- O interstitial near SiO2 on both polar faces of Al0.25Ga0.75N, 2.4 Å into the Al0.25Ga0.75N from interface 2, the N face, (000-1), of Al0.25Ga0.75N against SiO2, bonded to 2 Al + 2 Ga at charge +2, bonded to 2 Al + 1 Ga at charge -2: HSE06 hybrid DFT (remark: one site in one model; shallow levels aren't counted; includes a wider rearrangement of the stack; the defect moves or rebonds away from this site) charge state with minimum formation energy at the Al0.25Ga0.75N VBM 2 e, stable charge state at the CBM of Al0.25Ga0.75N -2 e